Computed values

At the B3LYP-D4/C-PCM level, the transition state for aqueous cleavage of the Zr-O bond in the Zr(OH)₃-OZr(OH)₃ cluster model of ZrO₂ by OH⁻ (4 further explicit waters, etchant at 1 mol/L, hydrolysis; at this point: Zr-O breaks) shows a Zr–O distance to the leaving group of 3.083 Å and an imaginary frequency magnitude of 97 cm⁻¹.